tetragonal Ag2 Pb1 S2 (space group I41/amd, #141) / SevenNet-0 (machine-learned potential) / ΔH_f: -0.24 eV per atom
tetragonal B2 Ta3 (space group P4/mbm, #127) / r²SCAN+SOC / ΔH_f: -0.74 eV per atom
orthorhombic ordered Ge0.75Si0.25 (space group Pmma, #51) / r²SCAN+rVV10 (remark: doubtful: it includes the strain energy of another functional's geometry) / ΔH_f: 0.01 eV per atom
cubic Lu2 Ni2 O7 (space group Fd-3m, #227) / BEEF-vdW / ΔH_f: -2.04 eV per atom
trigonal Al3 Ca3 O14 Sn2 V1 (space group P321, #150) / rSCAN (remark: doubtful: it includes the strain energy of another functional's geometry) / ΔH_f: -2.70 eV per atom
trigonal Ca1 O8 Zn7 (space group P3m1, #156) / r²SCAN+rVV10 (remark: doubtful: it includes the strain energy of another functional's geometry) / ΔH_f: -1.85 eV per atom
rhombohedral F6 In1 Ru1 (space group R-3m, #166) / optPBE-vdW (remark: not the ground state) / ΔH_f: -1.96 eV per atom
trigonal C1 In1 Nb1 Zr1 (space group P-3m1, #164) / r²SCAN+SOC / ΔH_f: -0.70 eV per atom
Ti2TaMoSe8 (space group Cm) / rVV10 / ΔH_f: -0.77 eV per atom
La2GeBr2 (space group P-3m1) / MS0 (remark: doubtful: it includes the strain energy of another functional's geometry) / ΔH_f: -1.67 eV per atom
VB4 (space group Immm) / SCAN (remark: doubtful: it includes the strain energy of another functional's geometry) / ΔH_f: -0.29 eV per atom
cubic Br6 Ca1 In1 (space group Fm-3m, #225) / WC (remark: doubtful: it includes the strain energy of another functional's geometry) / ΔH_f: -1.09 eV per atom